Al lattice sites left vacant at random in cubic AlRu in Pm3̄m, No. 221 (6.1 per 100 lattice sites, or 12% of the Al sites, begun with parallel moments, atoms at rest, averaged over directions) was studied in LDA + Kubo-Greenwood on PBEsol geometries (remark: relaxed without spin), where its spin-up residual resistivity (spin parallel to the initial moments) equals 77 μΩ·cm and its spin-down residual resistivity (spin antiparallel to the initial moments) equals 77 μΩ·cm.